At the GGA-PBEsol level, a Cr_Ru center in Ba3ZrRu2O9 [No. 194] (1/4 substitution) shows an electronic density of states near the Fermi level (within about 0.4 eV) of 0.340 states/eV per atom, a spin polarization near the Fermi level of -30.49 %, a total magnetic moment per cell of 0.139 μB and a largest atomic spin magnetic moment of 1.697 μB.